Calculated properties

| crystal | symmetry | system | theory | result |
|---|---|---|---|---|
| CoSi2WZr | #119 | - | HSE06 | density of electronic states g(E) within roughly 0.2 eV on either side of the Fermi level 0.329 states/eV per atom; spin polarization P close to the Fermi level 2.67 %; largest local spin magnetic moment μ_spin 2.034 Bohr magnetons |
| BrF2Rb | #166 | (0001) plane strained biaxially by -2.25% | PBEsol | min. optical phonon freq. at Γ (imag. as negative) 71.70 cm-1; average electronic part of the relative permittivity 2.199; directionally averaged long-wavelength refractive index 1.483; birefringence Δn (n_e − n_o) 0.203 |
| Mg2PbSnTe4 | #25 | - | r²SCAN | mean atomic volume 30.3 Å^3/atom |
| SrPdO3 | Cmcm | - | PBEsol | Hill shear modulus 73.32 GPa; aggregate Young's modulus Y (VRH) 189.2 GPa; highest zone-center phonon frequency of the computed cell 580.1 cm-1; isotropic Poisson ratio (VRH) 0.291; longitudinal wave velocity of the polycrystalline aggregate 6.104 km/s; shear sound speed (polycrystalline) 3.316 km/s |